Calculations on Y2TeS (P63/mmc) with WC yield a density of states within about 0.2 eV of the Fermi level of 0.266 states/eV per atom.

With r2SCAN+rVV10, we obtain for MgNiCu (Imma) a density of states within about 0.2 eV of the Fermi level of 0.535 states/eV per atom.

Calculations on Pt3Rh (Pm-3m, no. 221) (lattice parameters set to Mn3Rh values) with r²SCAN yield a density of states within about 0.2 eV of the Fermi level of 1.120 states/eV per atom and a mean Fermi velocity of 5.412 10⁵ m/s.

With HSE, we obtain for Lu2AgC (R-3m, no. 166) a density of states within about 0.2 eV of the Fermi level of 0.742 states/eV per atom and a mean Fermi velocity of 3.826 10⁵ m/s.

Calculations on CuAl7 (Fmmm) (on the lattice of AgAl7) with HSE yield a density of states within about 0.2 eV of the Fermi level of 0.310 states/eV per atom.

Calculations on P2Te (P2_1/m, no. 11) (lattice parameters set to P2Se values) with BEEF-vdW yield a density of states within about 0.2 eV of the Fermi level of 0.216 states/eV per atom.

Calculations on MgFePt2 (P4/mmm) (+1% biaxial strain in the (001) plane, other dimensions held) with rVV10 yield a density of states within about 0.2 eV of the Fermi level of 0.546 states/eV per atom, a mean Fermi velocity of 4.746 10⁵ m/s, a spin polarisation near the Fermi level of -52.52 %, a largest spin moment on one atom of 3.107 μB, an energy relative to the unstrained cell of 3.072 meV/atom and a mean in-plane stress, positive in tension of 3.159 GPa.

With HSE, we obtain for ZrTi2Si2 (P4/mbm, no. 127) a density of states within about 0.2 eV of the Fermi level of 0.592 states/eV per atom, a shear modulus (Hill average) of 103.3 GPa, a Young's modulus (Hill average) of 251.6 GPa, an elastic constant C11 of 339.0 GPa, an elastic constant C12 of 58.96 GPa and an elastic constant C13 of 90.67 GPa.

With HSE, we obtain for CaInLaGa (F-43m, no. 216) a density of states within about 0.2 eV of the Fermi level of 0.631 states/eV per atom and a mean Fermi velocity of 5.897 10⁵ m/s.

With optB86b-vdW, we obtain for In3NAsSb (P3m1) (-0.5% uniaxial strain along [1-100]) a density of states within about 0.2 eV of the Fermi level of 0.180 states/eV per atom.

With HSE, we obtain for Hf2Te (I4/mmm, no. 139) (lattice parameters set to Ti2Te values) a density of states within about 0.2 eV of the Fermi level of 0.395 states/eV per atom and a mean Fermi velocity of 7.712 10⁵ m/s.

Calculations on Ti2Al (Immm, no. 71) with HSE yield a density of states within about 0.2 eV of the Fermi level of 0.318 states/eV per atom and a mean Fermi velocity of 4.440 10⁵ m/s.

Calculations on LuCo2B2 (Fddd, no. 70) with HSE yield a density of states within about 0.2 eV of the Fermi level of 0.282 states/eV per atom.

With r²SCAN, we obtain for TiTaMoRh (F-43m, no. 216) (remark: doubtful) a density of states within about 0.2 eV of the Fermi level of 0.424 states/eV per atom.

With r2SCAN+SOC, we obtain for SnCSi (Imm2, no. 44) a density of states within about 0.2 eV of the Fermi level of 0.178 states/eV per atom.

Calculations on Pt3In4 (R-3m) (on the lattice of Rh3In4) with rev-vdW-DF2 yield a density of states within about 0.2 eV of the Fermi level of 0.359 states/eV per atom.

Calculations on In5Sn (Cmmm, no. 65) with BEEF-vdW yield a density of states within about 0.2 eV of the Fermi level of 0.514 states/eV per atom.

With GGA-PBEsol, we obtain for TiNbGaAl (Pmmm) a density of states within about 0.2 eV of the Fermi level of 0.556 states/eV per atom and a mean Fermi velocity of 4.822 10⁵ m/s.

Calculations on MgYFe4 (F-43m, no. 216) with rVV10 yield a density of states within about 0.2 eV of the Fermi level of 1.188 states/eV per atom, a spin polarisation near the Fermi level of -31.38 % and a largest spin moment on one atom of 2.004 μB.

Calculations on Zr3Ga (Pm-3m, no. 221) with r²SCAN yield a density of states within about 0.2 eV of the Fermi level of 0.711 states/eV per atom, a mean Fermi velocity of 3.627 10⁵ m/s, a Drude plasma energy (mean over directions) of 4.021 eV and a resistivity times mean free path, ρλ (mean over directions) of 13.86 10⁻¹⁶ Ω m².

With OFR2, we obtain for RuWO5 (I4mm, no. 107) a density of states within about 0.2 eV of the Fermi level of 0.488 states/eV per atom, a spin polarisation near the Fermi level of -24.48 % and a largest spin moment on one atom of 0.665 μB.

Calculations on AlCu (Cmcm, no. 63) (lattice parameters set to SnCu values) with HSE12+SOC yield a density of states within about 0.2 eV of the Fermi level of 0.355 states/eV per atom and a mean Fermi velocity of 11.78 10⁵ m/s.

Calculations on AgLaPt (P4/nmm) (on the lattice of MgLaPt) with BLYP yield a density of states within about 0.2 eV of the Fermi level of 0.476 states/eV per atom.

Calculations on InTiGa2 (P4/mmm) with GGA-PBEsol yield a density of states within about 0.2 eV of the Fermi level of 0.627 states/eV per atom, a mean Fermi velocity of 5.094 10⁵ m/s, an elastic constant C11 of 100.9 GPa, an elastic constant C12 of 111.7 GPa, an elastic constant C13 of 68.25 GPa and an elastic constant C33 of 157.0 GPa.

Calculations on Sc4Se3S (Pm-3m, no. 221) with HSE (remark: doubtful: the k-mesh, or the interpolation on it, may be too coarse) yield a density of states within about 0.2 eV of the Fermi level of 0.598 states/eV per atom.

With BEEF-vdW, we obtain for B2 RhIn ((001) plane strained biaxially by -1%) a density of states within about 0.2 eV of the Fermi level of 0.506 states/eV per atom, a mean Fermi velocity of 4.662 10⁵ m/s, an energy relative to the unstrained cell of -1.774 meV/atom and a mean in-plane stress, positive in tension of 0.797 GPa.

Calculations on Hf2Mn3Ga (R-3m) (+1% biaxial strain in the (0001) plane) with HISS yield a density of states within about 0.2 eV of the Fermi level of 0.461 states/eV per atom, an energy relative to the unstrained cell of 3.819 meV/atom and a mean in-plane stress, positive in tension of 4.225 GPa.

Calculations on W2Nb2Si3Ge (Pm) with r2SCAN+SOC yield a density of states within about 0.2 eV of the Fermi level of 0.431 states/eV per atom.

With r²SCAN, we obtain for InHgBi2As2 (Pm, no. 6) a density of states within about 0.2 eV of the Fermi level of 0.403 states/eV per atom.

Calculations on ScPS2 (C2/c, no. 15) with GGA-PBEsol yield a density of states within about 0.2 eV of the Fermi level of 0.370 states/eV per atom.

Calculations on LaPtGe3 (I4mm, no. 107) (+3% [001] uniaxial strain) with GGA-PBEsol yield a density of states within about 0.2 eV of the Fermi level of 0.265 states/eV per atom, an energy relative to the unstrained cell of 5.916 meV/atom and a uniaxial stress, positive in tension of 3.165 GPa.

Calculations on eta-AuSn4 (Ccce, no. 68) (-0.8% [100] uniaxial strain) with optB88-vdW yield a density of states within about 0.2 eV of the Fermi level of 0.436 states/eV per atom.